DFT-HSE06 gives Ge on Al's site in α-Al2O3 [R-3c] (net spin 0 μB at charge -1 and 1 μB at charge -2) (remark: one charge is never the lowest (negative U); such energies were too low in their lab check) a vertical photoionization energy (electron release from charge -2) of 2.12 eV and a vertical emission energy if radiative (hole capture at charge -2) of 6.00 eV.
HISS gives P on Si's site in ZrSiO4 [I41/amd] (net spin 1 μB at charge 0 and 0 μB at charge -1, in a metastable form at charge 0) (remark: one charge is never the lowest (negative U); it has rearranged away from the named sites; a lower electronic state was found; such values missed their lab check) a vertical photoionization energy (electron release from charge -1) of 5.16 eV and a vertical emission energy if radiative (hole capture at charge -1) of 2.25 eV.
DFT-HSE06 predicts that the point defect Fe_Ti in rutile titanium dioxide (total magnetic moment 3 μB for q = +1 and 4 μB for q = 0) (remark: one charge is never the lowest (negative U); the spin is unsure; a lower electronic state was found; depends on the cell's size; the host also self-traps holes; such energies were too low in their lab check) has a vertical photoionization energy (hole release from charge +1) of 1.65 eV.
HISS predicts that a vacancy of O in wurtzite BeO [P63mc] (net spin 1 μB at charge -1 and 0 μB at charge -2) (remark: one charge is never the lowest (negative U); such values missed their lab check) has a vertical photoionization energy (electron release from charge -2) of 3.78 eV and a vertical emission energy if radiative (hole capture at charge -2) of 7.06 eV.
DFT-HSE06 predicts that the point defect In_P in indium phosphide (total magnetic moment 1 μB for q = -1 and 0 μB for q = -2) (remark: such energies were too low in their lab check) has a vertical photoionization energy (electron release from charge -2) of 0.30 eV and a vertical emission energy if radiative (hole capture at charge -2) of 1.05 eV.
DFT-HSE06 predicts that the point defect C_Al in aluminum nitride (total magnetic moment 0 μB for q = +1 and 1 μB for q = 0) (remark: such energies were too low in their lab check) has a vertical photoionization energy (electron release from charge 0) of 3.12 eV and a vertical emission energy if radiative (hole capture at charge 0) of 2.47 eV.
DD-r²SCAN predicts that the point defect Fe_Hf in ordered Hf0.5Zr0.5O2 [Pc] (net magnetization 4 μB (q = +2), 5 μB (q = +1), metastable geometry for q = +2) (remark: the same atoms are lower as another defect; may be a broken-symmetry spin state; the spin is unsure; the host also self-traps holes; such values missed their lab check) has a vertical photoionization energy (hole release from charge +2) of 2.08 eV.
DFT-HSE06 predicts that a nearest-neighbor C_Si–Al_Si pair in beta-silicon nitride [P63/m] (total magnetic moment 1 μB for q = -2 and 0 μB for q = -3) (remark: the pair isn't bound at some charges; such energies were too low in their lab check) has a vertical photoionization energy (electron release from charge -3) of 2.99 eV and a vertical emission energy if radiative (hole capture at charge -3) of 2.78 eV.
HISS gives Mg on Hf's site next to a vacancy of O in monoclinic HfO2 [P21/c] (on the O site with 3 Hf neighbours at a mean 2.08 Å, net spin 0 μB at charge +2 and 1 μB at charge +1) (remark: one charge is never the lowest (negative U); the host also self-traps holes; such values missed their lab check) a vertical photoionization energy (hole release from charge +2) of 6.13 eV.
HISS predicts that the point defect V_Y in cubic yttria [Ia-3] (Y site with O coordination number 6 and average bond distance 2.28 Å, supercell moment 0 μB for charge -1, 1 μB for charge -2, metastable atomic arrangement for charge -1) (remark: one charge is never the lowest (negative U); a lower electronic state was found; one charge would lose its carrier to a band; the host also self-traps holes; such values missed their lab check) has a vertical photoionization energy (hole release from charge -1) of 0.67 eV.
DD-r²SCAN predicts that a nearest-neighbor O_i–Sn_In pair in IGZO [P2/m] (ordered-cation cell, In site, coordination number 6 (O), d_avg = 2.19 Å, M = 1 μB (q = 0), M = 0 μB (q = -1)) (remark: one charge is never the lowest (negative U); it has rearranged away from the named sites; the pair isn't bound at some charges; such values missed their lab check) has a vertical photoionization energy (electron release from charge -1) of 2.41 eV and a vertical emission energy if radiative (hole capture at charge -1) of 1.68 eV.
DD-r²SCAN gives a nearest-neighbor F_i–V_Si pair in 4H-silicon carbide (at a cubic (k) Si lattice site, total spin moment 1 μB in the -2 charge state and 0 μB in the -3 charge state) (remark: such values missed their lab check) a vertical photoionization energy (electron release from charge -3) of 0.83 eV and a vertical emission energy if radiative (hole capture at charge -3) of 2.68 eV.
DFT-r2SCAN gives Ge on Si's site next to Zr on Si's site in alpha-quartz SiO2 [P3221] (net spin 0 μB at charge 0 and 1 μB at charge -1) (remark: the same atoms are lower as another defect; the pair isn't bound at some charges; such energies were too low in their lab check) a vertical photoionization energy (electron release from charge -1) of 3.80 eV and a vertical emission energy if radiative (hole capture at charge -1) of 2.81 eV.
DFT-r2SCAN gives the point defect Sb_Hf in zircon-type hafnium silicate (total magnetic moment 0 μB for q = -3 and 1 μB for q = -4) (remark: one charge is never the lowest (negative U); such energies were too low in their lab check) a vertical photoionization energy (electron release from charge -4) of 1.57 eV and a vertical emission energy if radiative (hole capture at charge -4) of 4.43 eV.
DFT-r2SCAN gives Sn on Si's site next to interstitial N in diamond cubic Si [Fd-3m] (net spin 1 μB at charge 0 and 0 μB at charge -1, in a metastable form at charge 0) (remark: such energies were too low in their lab check) a vertical photoionization energy (electron release from charge -1) of 0.19 eV and a vertical emission energy if radiative (hole capture at charge -1) of 0.58 eV.
DFT-HSE06 predicts that Pt on Zr's site in monoclinic ZrO2 [P21/c] (net spin 0 μB at charge -2 and 1 μB at charge -3) (remark: one charge is never the lowest (negative U); such energies were too low in their lab check) has a vertical photoionization energy (electron release from charge -3) of 1.86 eV.